Calculated properties

Compound & Symmetry & System & Theory & Remark & Result \\
\hline
BaGd2PdO5 & P4/mbm & at 300 K & r2SCAN & - & κph ∥ a 2.8 W/mK; lattice contribution to the b-axis thermal conductivity 2.8 W/mK; c-axis lattice thermal conductivity 3.6 W/mK \\
rhombohedral KLaTe2 & R-3m & 300 K & r²SCAN+rVV10 & - & lattice thermal conductivity κL 3.0 W/mK; κ_lat without phonon-isotope scattering 3.0 W/mK; phonon thermal conductivity for a grain size of 100 nm 2.3 W/mK; lattice thermal diffusivity 2.8 mm²/s; isochoric heat capacity Cv 1.06 MJ/(m³ K); heat-capacity-weighted anharmonic phonon linewidth as a percentage of frequency 1.4 \\
413 MAX phase AlTi4N3 & - & 600 K & r2SCAN & metallic, and in good metals electrons carry most of the heat; by r2SCAN, their part is 16 W/(m K) at 300 K; the lattice part leaves out scattering by electrons, so may be too high & κph ∥ a 18 W/mK; lattice contribution to the b-axis thermal conductivity 18 W/mK; c-axis lattice thermal conductivity 7.7 W/mK \\
tetragonal BeIn2S4 & I-42m & 300 K & r2SCAN & - & lattice thermal conductivity κL 11 W/mK; κ_lat without phonon-isotope scattering 11 W/mK; phonon thermal conductivity for a grain size of 100 nm 4.2 W/mK; lattice thermal diffusivity 7.1 mm²/s; isochoric heat capacity Cv 1.57 MJ/(m³ K); heat-capacity-weighted anharmonic phonon linewidth as a percentage of frequency 1.2 \\
monoclinic RbSc5Te8 & C2/m & 300 K & r²SCAN+rVV10 & - & lattice thermal conductivity κL 1.0 W/mK; κ_lat without phonon-isotope scattering 1.1 W/mK; phonon thermal conductivity for a grain size of 100 nm 0.86 W/mK; lattice thermal diffusivity 0.82 mm²/s; isochoric heat capacity Cv 1.27 MJ/(m³ K); heat-capacity-weighted anharmonic phonon linewidth as a percentage of frequency 3.3 \\
tetragonal Hg2GeSiAs4 & I-4 & 300 K & r²SCAN+rVV10 & - & lattice thermal conductivity κL 1.1 W/mK; κ_lat without phonon-isotope scattering 1.1 W/mK; phonon thermal conductivity for a grain size of 100 nm 0.78 W/mK; lattice thermal diffusivity 0.67 mm²/s; isochoric heat capacity Cv 1.58 MJ/(m³ K); heat-capacity-weighted anharmonic phonon linewidth as a percentage of frequency 2.8 \\
Cu6SnWSe8 & F-43m & at 300 K & r2SCAN & - & lattice thermal conductivity κL 5.8 W/mK; κ_lat without phonon-isotope scattering 5.8 W/mK; phonon thermal conductivity for a grain size of 100 nm 2.2 W/mK; lattice thermal diffusivity 3.3 mm²/s; isochoric heat capacity Cv 1.75 MJ/(m³ K); heat-capacity-weighted anharmonic phonon linewidth as a percentage of frequency 2.4 \\
YZnAsO & R-3m & at 600 K & r2SCAN & - & κph ∥ a 3.0 W/mK; lattice contribution to the b-axis thermal conductivity 3.0 W/mK; c-axis lattice thermal conductivity 1.9 W/mK \\
monoclinic PbV2O6 (lead metavanadate) & C2/m & 300 K & r²SCAN+rVV10 & - & lattice contribution to the b-axis thermal conductivity 4.0 W/mK \\
orthorhombic GdScO3 (gadolinium scandate) & Pnma & 600 K & r2SCAN & - & κph ∥ a 2.1 W/mK; lattice contribution to the b-axis thermal conductivity 2.0 W/mK; c-axis lattice thermal conductivity 2.3 W/mK \\
CuAlTeSe & Cc & at 600 K & r2SCAN & - & κph ∥ a 2.9 W/mK; lattice contribution to the b-axis thermal conductivity 2.8 W/mK; c-axis lattice thermal conductivity 3.1 W/mK \\
hexagonal CsAs4O6I & P6/mmm & 600 K & r²SCAN+rVV10 & - & κph ∥ a 3.7 W/mK; lattice contribution to the b-axis thermal conductivity 3.7 W/mK; c-axis lattice thermal conductivity 0.65 W/mK \\
tetragonal CdGa2SnAs4 & I-42m & 300 K & r²SCAN+rVV10 & - & lattice thermal conductivity κL 12 W/mK; κ_lat without phonon-isotope scattering 12 W/mK; phonon thermal conductivity for a grain size of 100 nm 4.9 W/mK; lattice thermal diffusivity 7.4 mm²/s; isochoric heat capacity Cv 1.55 MJ/(m³ K); heat-capacity-weighted anharmonic phonon linewidth as a percentage of frequency 0.96 \\
triclinic NaFe2(HPO4)(PO4) & P-1 & 300 K & r²SCAN+U & - & lattice thermal conductivity κL 1.2 W/mK; κ_lat without phonon-isotope scattering 1.2 W/mK; phonon thermal conductivity for a grain size of 100 nm 1.1 W/mK; lattice thermal diffusivity 0.59 mm²/s; isochoric heat capacity Cv 2.06 MJ/(m³ K); heat-capacity-weighted anharmonic phonon linewidth as a percentage of frequency 5.7 \\
monoclinic Rb2CaCd2O4 & C2/m & 300 K & r2SCAN & - & κph ∥ a 2.0 W/mK; lattice contribution to the b-axis thermal conductivity 3.4 W/mK; c-axis lattice thermal conductivity 2.4 W/mK \\
rhombohedral NiMnF6 & R-3 & 600 K & r²SCAN+U & - & lattice thermal conductivity κL 4.4 W/mK; κ_lat without phonon-isotope scattering 4.4 W/mK; phonon thermal conductivity for a grain size of 100 nm 3.7 W/mK; lattice thermal diffusivity 1.3 mm²/s; isochoric heat capacity Cv 3.39 MJ/(m³ K); heat-capacity-weighted anharmonic phonon linewidth as a percentage of frequency 4.3 \\